{"compound": "tungsten carbide", "space_group": "P-6m2", "system": "Sb diffusion by exchange with a vacancy, substitutional on the C site, paired with a C vacancy, chemical potentials limited by the elemental phases or spontaneous vacancy formation, competing compounds neglected", "method": "optB86b-vdW on r²SCAN geometries", "remark": "the same calculation in r2SCAN missed its lab check; diffusion in real samples may be far faster", "activation energy of diffusion with equilibrium vacancies (W-rich) [eV]": 5.85, "activation energy of diffusion with equilibrium vacancies (C-rich) [eV]": 6.34}
{"compound": "iridium oxide", "space_group": "P4_2/mnm", "system": "Ag diffusion by exchange with a vacancy, substitutional on the Ir site, paired with an Ir vacancy, chemical potentials limited by the elemental phases or spontaneous vacancy formation, competing compounds neglected", "method": "optB86b-vdW on r²SCAN geometries", "remark": "the same calculation in r2SCAN missed its lab check; a structure wasn't relaxed in its final electronic state; diffusion in real samples may be far faster", "activation energy of diffusion with equilibrium vacancies (Ir-rich) [eV]": 7.38, "activation energy of diffusion with equilibrium vacancies (O-rich) [eV]": 4.55}
{"compound": "titanium silicon carbide", "space_group": "P6_3/mmc", "system": "Ir diffusion by exchange with a vacancy, substituting for Si, as a complex with a vacant Si site", "method": "DFT-r2SCAN", "remark": "this method missed its lab check; diffusion in real samples may be far faster", "activation energy of diffusion with equilibrium vacancies (against bulk Si) [eV]": 2.67}
{"compound": "ZrC", "space_group": "Fm-3m", "system": "Co migration by the vacancy mechanism, on C's site, paired with a vacancy of C, rich limits set by the pure elements or spontaneous vacancies, ignoring other compounds", "method": "optB86b-vdW on r²SCAN geometries", "remark": "the same calculation in r2SCAN missed its lab check; diffusion in real samples may be far faster", "activation energy of diffusion with equilibrium vacancies (Zr-rich) [eV]": 1.72, "activation energy of diffusion with equilibrium vacancies (C-rich) [eV]": 2.91}
{"compound": "Al3Ru2", "space_group": "I4/mmm", "system": "Ga diffusion by exchange with a vacancy, substitutional on the Ru site, paired with a Ru vacancy, chemical potentials limited by the elemental phases or spontaneous vacancy formation, competing compounds neglected", "method": "PBEsol on r²SCAN geometries", "remark": "the same calculation in r2SCAN missed its lab check; an upper bound; diffusion in real samples may be far faster", "activation energy of diffusion with equilibrium vacancies (Ru-rich) [eV]": 5.32, "activation energy of diffusion with equilibrium vacancies (Al-rich) [eV]": 3.64}
{"compound": "titanium disilicide", "space_group": "Cmcm", "system": "Be diffusion by exchange with a vacancy, replacing silicon, paired with a silicon vacancy, axes a < c < b, rich limits from the pure elements or spontaneous vacancy formation, competing compounds not considered", "method": "optB86b-vdW on r²SCAN geometries", "remark": "the same calculation in r2SCAN missed its lab check; diffusion in real samples may be far faster", "activation energy of diffusion with equilibrium vacancies (Ti-rich) [eV]": 1.18, "activation energy of diffusion with equilibrium vacancies (Si-rich) [eV]": 2.03}
{"compound": "AlOs", "space_group": "Pm-3m", "system": "Ni diffusion by exchange with a vacancy, substitutional on the Os site, paired with an Os vacancy, chemical potentials limited by the elemental phases or spontaneous vacancy formation, competing compounds neglected", "method": "PBEsol on r²SCAN geometries", "remark": "the same calculation in r2SCAN missed its lab check; an upper bound; diffusion in real samples may be far faster", "activation energy of diffusion with equilibrium vacancies (Os-rich) [eV]": 4.36, "activation energy of diffusion with equilibrium vacancies (Al-rich) [eV]": 3.66}
{"compound": "pentatitanium trisilicide", "space_group": "P6_3/mcm", "system": "Ga diffusion by exchange with a vacancy, substitutional on the Ti site, paired with a Ti vacancy, chemical potentials limited by the elemental phases or spontaneous vacancy formation, competing compounds neglected", "method": "optB86b-vdW on r²SCAN geometries", "remark": "the same calculation in r2SCAN missed its lab check; an upper bound; diffusion in real samples may be far faster", "activation energy of diffusion with equilibrium vacancies (Ti-rich) [eV]": 4.93, "activation energy of diffusion with equilibrium vacancies (Si-rich) [eV]": 3.69}
{"compound": "tantalum hemicarbide", "space_group": "P-3m1", "system": "Pt diffusion by exchange with a vacancy, substitutional on the Ta site, paired with a Ta vacancy, chemical potentials limited by the elemental phases or spontaneous vacancy formation, competing compounds neglected", "method": "RPBE on r²SCAN geometries", "remark": "the same calculation in r2SCAN missed its lab check; diffusion in real samples may be far faster", "activation energy of diffusion with equilibrium vacancies (Ta-rich) [eV]": 7.06, "activation energy of diffusion with equilibrium vacancies (C-rich) [eV]": 6.07}
{"compound": "nickel monoaluminide", "space_group": "Pm-3m", "system": "Ca diffusion by exchange with a vacancy, substitutional on the Al site, paired with an Al vacancy, chemical potentials limited by the elemental phases or spontaneous vacancy formation, competing compounds neglected", "method": "optB86b-vdW on r²SCAN geometries", "remark": "the same calculation in r2SCAN missed its lab check; diffusion in real samples may be far faster", "activation energy of diffusion with equilibrium vacancies (Ni-rich) [eV]": 2.32, "activation energy of diffusion with equilibrium vacancies (Al-rich) [eV]": 3.38}
{"compound": "ScAl", "space_group": "Pm-3m", "system": "Li migration by the vacancy mechanism, on Al's site, paired with a vacancy of Al, rich limits set by the pure elements or spontaneous vacancies, ignoring other compounds", "method": "RPBE on r²SCAN geometries", "remark": "the same calculation in r2SCAN missed its lab check; the whole cell distorts, so it may depend on the cell's size; an upper bound; diffusion in real samples may be far faster", "activation energy of diffusion with equilibrium vacancies (Sc-rich) [eV]": 2.99, "activation energy of diffusion with equilibrium vacancies (Al-rich) [eV]": 3.85}
{"compound": "AlCTa2", "space_group": "P6_3/mmc", "system": "Cd diffusion by exchange with a vacancy, substituting for Al, as a complex with a vacant Al site", "method": "DFT-r2SCAN", "remark": "this method missed its lab check; diffusion in real samples may be far faster", "activation energy of diffusion with equilibrium vacancies (against bulk Al) [eV]": 3.67}
{"compound": "tantalum nitride", "space_group": "P-6m2", "system": "Fe diffusion by exchange with a vacancy, substitutional on the Ta site, paired with a Ta vacancy, chemical potentials limited by the elemental phases or spontaneous vacancy formation, competing compounds neglected", "method": "DFT-r2SCAN", "remark": "this method missed its lab check; diffusion in real samples may be far faster", "activation energy of diffusion with equilibrium vacancies (Ta-rich) [eV]": 6.34, "activation energy of diffusion with equilibrium vacancies (N-rich) [eV]": 3.69}
{"compound": "trimolybdenum silicide", "space_group": "Pm-3n", "system": "K diffusion by exchange with a vacancy, substitutional on the Mo site, paired with a Mo vacancy, chemical potentials limited by the elemental phases or spontaneous vacancy formation, competing compounds neglected", "method": "PBEsol on r²SCAN geometries", "remark": "the same calculation in r2SCAN missed its lab check; diffusion in real samples may be far faster", "activation energy of diffusion with equilibrium vacancies (Mo-rich) [eV]": 4.42, "activation energy of diffusion with equilibrium vacancies (Si-rich) [eV]": 3.93}
{"compound": "zirconium disilicide", "space_group": "Cmcm", "system": "La diffusion by exchange with a vacancy, replacing Si, paired with a vacancy on the Si sublattice, axis lengths c < a < b, element-rich limits from the pure elements or spontaneous vacancy formation, ignoring other compounds", "method": "DFT-r2SCAN", "remark": "this method missed its lab check; diffusion in real samples may be far faster", "activation energy of diffusion with equilibrium vacancies (Zr-rich) [eV]": -0.42, "activation energy of diffusion with equilibrium vacancies (Si-rich) [eV]": 0.37}
{"compound": "molybdenum monocarbide", "space_group": "P-6m2", "system": "Pd diffusion by exchange with a vacancy, substitutional on the Mo site, paired with a Mo vacancy, chemical potentials limited by the elemental phases or spontaneous vacancy formation, competing compounds neglected", "method": "RPBE on r²SCAN geometries", "remark": "the same calculation in r2SCAN missed its lab check; diffusion in real samples may be far faster", "activation energy of diffusion with equilibrium vacancies (Mo-rich) [eV]": 7.98, "activation energy of diffusion with equilibrium vacancies (C-rich) [eV]": 7.62}
{"compound": "Ni2Al3", "space_group": "P-3m1", "system": "Ta migration by the vacancy mechanism, on Al's site, paired with a vacancy of Al, rich limits set by the pure elements or spontaneous vacancies, ignoring other compounds", "method": "DFT-r2SCAN", "remark": "this method missed its lab check; diffusion in real samples may be far faster", "activation energy of diffusion with equilibrium vacancies (Ni-rich) [eV]": 2.79, "activation energy of diffusion with equilibrium vacancies (Al-rich) [eV]": 3.86}
{"compound": "trinickel silicide", "space_group": "Pm-3m", "system": "Ti diffusion by exchange with a vacancy, substitutional on the Ni site, paired with a Ni vacancy, chemical potentials limited by the elemental phases or spontaneous vacancy formation, competing compounds neglected", "method": "RPBE on r²SCAN geometries", "remark": "the same calculation in r2SCAN missed its lab check; an upper bound; diffusion in real samples may be far faster", "activation energy of diffusion with equilibrium vacancies (Ni-rich) [eV]": 2.20, "activation energy of diffusion with equilibrium vacancies (Si-rich) [eV]": 1.63}